Calculated properties

Q: What does DFT-LDA give for LiMn<sub>3</sub>Pt<sub>4</sub>Sn<sub>4</sub> in #215 (remark: doubtful: it includes the strain energy of another functional's geometry)?
A: The energy of mixing from LiPtSn and MnPtSn in the F-43m structure is 5.135 meV/atom.